First-principles data

When As substituting for Si at the Σ3 (112)[1-10] symmetric tilt grain boundary in fluorite CoSi2 (substituting on the most open Si site, one solute atom per 1.04 nm²) is calculated with r²SCAN (remark: not checked against measurements), the segregation energy E<sub>seg</sub> (zero: solute substituting in bulk CoSi<sub>2</sub>, negative: bound) is -0.18 eV.